DFT results

O16Sr2Zr7 [R-3] by DFT-PBEsol -> lattice constant a 6.389 Å, lattice constant c 26.72 Å
FePd (11-20) [R-3m], 4.0 Å film by DFT-PBEsol -> surface energy 2.06 J/m²
rhombohedral FLaO (0001) [R-3m], 20.1 Å film by r2SCAN+rVV10 -> computed band gap 4.46 eV
Ga2AlSb3 [Cm] by PBEsol+D3(BJ) -> computed widest gap near the Fermi level 0.237 eV, computed gap between filled and empty levels 0.237 eV
wurtzite BP [P63mc] by DFT-PBE -> highest zone-centre vibration of the computed cell 796.5 cm⁻¹
In2SeTe [R3m], isolated sheet, 2 layers by HSE06@PBE (remark: doubtful) -> electron affinity 4.07 eV
δ-MoN [P63mc], Sn substituting for Mo (site 2 of 2), 1 in 16 by DFT-PBEsol -> substitution energy 4.88 eV
S5SeW3, isolated sheet by optB88-vdW -> energy of formation -0.90 eV per atom
SeTeW [P63mc], isolated sheet, 2 layers by HSE03 (remark: doubtful: the step to a band edge, which was taken from another method's bands, may not hold here) -> electron affinity 3.19 eV
α-Fe, neutral vacancy, 32-atom cell by DFT-PBEsol -> mean outward shift of the defect site's first shell of neighbours -0.063 Å, largest shift of a host atom 0.063 Å
B3CsH3 [Fm-3m] by DFT-PBEsol -> highest zone-centre vibration of the computed cell 2495 cm⁻¹
In2Te3 [R-3m], sheet, 1 layer by PBE+D3 -> density of states within about 0.2 eV of the Fermi level 0.393 states/eV per atom
ilmenite-type CdO3Sn by PBE0 -> computed band gap 3.51 eV [lab value: band gap = 3.07 eV (ilmenite)]
D023 ZrAl3 [I4/mmm], (100) surface, 6.0 Å film by DFT-r2SCAN -> work function 4.37 eV [lab value: ZrAl3 (phase not stated): work function = 3.31 eV (1400 K, approximate)]
LaTi3Si4 [Pm], Sb substituting for Si (site 3 of 4), 6.25% Sb by DFT (LDA) -> density of states within about 0.4 eV of the Fermi level 0.604 states/eV per atom
B2O3 [R-3c], isolated sheet, 2 layers by r2SCAN+rVV10 -> computed band gap 5.81 eV [lab value: bulk B2O3 (phase not stated): band gap = 9.0 eV]